At the r2SCAN level, a neutral vacancy on the La sublattice in ordered LaNi$_{2}$Ge$_{0.5}$Si$_{1.5}$ [P$\bar{4}$m2] (30-atom host supercell) shows an electronic density of states near the Fermi level (within about 0.4 eV) of 0.586 states/eV per atom.
At the PBEsol level, a substitutional Pd impurity at the Ru site in RuIr$_{3}$ [I4/mmm] (site fraction 1/8) shows an electronic density of states near the Fermi level (within about 0.4 eV) of 0.887 states/eV per atom.
According to r2SCAN, Sb substituting for Te in HfVS2Te2 [P2/m] (1 in 8) has an electronic density of states near the Fermi level (within about 0.4 eV) of 0.460 states/eV per atom, an electron spin polarization in an energy window around E$_{F}$ of 52.72 %, a net spin magnetisation per cell of 5.475 Bohr magnetons and a maximum atom-resolved spin moment of 1.537 Bohr magnetons.
At the r2SCAN+SOC level, a substitutional Ag impurity at the Au site (12-fold site) in MgAu$_{5}$Al [P4/mmm] (site fraction 1/20) shows an electronic density of states near the Fermi level (within about 0.4 eV) of 0.274 states/eV per atom.
According to HSE06, a neutral Ga antisite on the Sb site in Ca$_{4}$GaSb [P4/mmm] (24-atom host supercell) has an electronic density of states near the Fermi level (within about 0.4 eV) of 0.516 states/eV per atom.
At the PBEsol level, a neutral vacancy on the Hf sublattice in Hf$_{2}$RuGe$_{2}$ [P4/mbm] (30-atom host supercell) shows an electronic density of states near the Fermi level (within about 0.4 eV) of 0.481 states/eV per atom.
According to r2SCAN, CaMnFeSi$_{2}$ [I$\bar{4}$m2] has an electronic density of states near the Fermi level (within about 0.4 eV) of 0.469 states/eV per atom, an electron spin polarization in an energy window around E$_{F}$ of -14.63 % and a maximum atom-resolved spin moment of 2.698 Bohr magnetons.
According to r2SCAN, ordered MgTe$_{0.5}$S$_{2.5}$ [C2/c] has an electronic density of states near the Fermi level (within about 0.4 eV) of 0.149 states/eV per atom.
At the r2SCAN level, PtCu6 [R-3] shows an electronic density of states near the Fermi level (within about 0.4 eV) of 0.312 states/eV per atom.
At the HSE06 level, ZrV$_{6}$Fe$_{2}$ [C2/m] shows an electronic density of states near the Fermi level (within about 0.4 eV) of 0.608 states/eV per atom.
At the HSE06 level, Hf$_{2}$TiVN$_{4}$ [R$\bar{3}$m] shows an electronic density of states near the Fermi level (within about 0.4 eV) of 0.361 states/eV per atom.
According to PBEsol, a neutral Ru antisite on the Au site in RuAuZn$_{2}$ [P4/mmm] (32-atom host supercell) has an electronic density of states near the Fermi level (within about 0.4 eV) of 0.624 states/eV per atom.
At the HSE06 level, Ti$_{6}$VCrMn$_{8}$ [I4/mmm] (remark: doubtful: the average over energy may be far from the value at the Fermi level itself, and can even change the other way) shows an electronic density of states near the Fermi level (within about 0.4 eV) of 0.672 states/eV per atom.
At the LDA level, tantalum disilicide [P3$_{1}$12] shows an electronic density of states near the Fermi level (within about 0.4 eV) of 0.300 states/eV per atom.
At the OFR2 level, a neutral vacancy on the Pd sublattice (next to 4 Pd and 8 Pt) in Pt$_{2}$Pd$_{3}$ [I4/mmm] (25-atom host supercell) shows an electronic density of states near the Fermi level (within about 0.4 eV) of 1.563 states/eV per atom.
According to PBEsol, SnCdSe2 [P4/mmm] has an electronic density of states near the Fermi level (within about 0.4 eV) of 0.193 states/eV per atom.
According to HSE06, a substitutional S impurity at the Bi site in indium bismuthide [P4/nmm] (site fraction 1/16) has an electronic density of states near the Fermi level (within about 0.4 eV) of 0.243 states/eV per atom.
According to LDA, YMn2Ge2 [I4/mmm] has an electronic density of states near the Fermi level (within about 0.4 eV) of 0.886 states/eV per atom, an electron spin polarization in an energy window around E$_{F}$ of -17.41 % and a maximum atom-resolved spin moment of 3.322 Bohr magnetons. As measured, it has an ordered moment of 2.95 μB (for Mn).
According to optB88-vdW, Mg$_{2}$YGe$_{2}$ [I4/mmm] has an electronic density of states near the Fermi level (within about 0.4 eV) of 0.389 states/eV per atom.
According to PBEsol, a neutral vacancy on the Ni sublattice in SrNi$_{2}$Ge [P6$_{3}$/mmc] (32-atom host supercell) has an electronic density of states near the Fermi level (within about 0.4 eV) of 0.612 states/eV per atom.
According to r2SCAN-L, a neutral La antisite on the Pt site (site 2 of 3) in La$_{2}$Pt$_{4}$Zn$_{3}$Al [P$\bar{4}$m2] (30-atom host supercell) has an electronic density of states near the Fermi level (within about 0.4 eV) of 0.634 states/eV per atom.
At the r2SCAN level, a neutral Al vacancy in Sc3AlN2 [P63/mmc] (48-atom cell) shows an electronic density of states near the Fermi level (within about 0.4 eV) of 0.340 states/eV per atom.
According to r2SCAN+SOC, BaCu$_{3}$S$_{3}$ [R$\bar{3}$] has an electronic density of states near the Fermi level (within about 0.4 eV) of 0.639 states/eV per atom.
According to r2SCAN, WPO4F [C2/c] has an electronic density of states near the Fermi level (within about 0.4 eV) of 0.655 states/eV per atom.